Simulation summary

| formula | system | functional | remark | result |
|---|---|---|---|---|
| bare bixbyite Sc2O3(111) surface | reaction Sc(CH3COO)3* + 3 H* (on O) → Sc vacancy holding 3 H + Sc(CH3COO)3(g) at a top Sc atom (originally bonded to 5 O), 1.67 nm² cell | RPBE//r²SCAN+rVV10 | not checked against measurements; a state may be metastable | desorption energy of the etch product 2.24 eV |
| Hf-doped wurtzite Al0.75Sc0.25N with Hf on 6.25% of cation sites and charge-compensating vacancies on 2.08% of cation sites | (0001) film at -1% biaxial strain, one quasi-random Al32Sc12Hf3N48 cell, lowest unconstrained path found for polarization reversal in 48 formula units | PBEsol | not checked against measurements | switching barrier 60.9 meV per formula unit |
| amorphous La2Si2O7 | reaction Si-O + NH3 → Si-NH2 + H-O of one molecule with one Si-O bond, mean over 2 typical bonds | PBE0-D3(BJ) on r²SCAN+rVV10 geometries | barely checked against measurements; a learned potential made the glass; probably about 0.2 eV too low, to judge by coupled cluster on molecules; the search is unsure in glasses with a metal; at some sites the attacked bond doesn't fully break; a higher saddle may lie on the way; includes the molecule's move from another atom, where it may react more easily | activation barrier (from the molecule's lowest state beside the bond) 1.88 eV |
| atomic Cl on the Al-terminated γ-TiAl(110) surface | indices of the four-atom cell, 1.5 Cl atoms/nm², most stable site | rev-vdW-DF2 | this method missed its lab check on pure metals | adsorption energy (Cl taken from gaseous HCl minus ½ H2, negative if exothermic) -1.38 eV |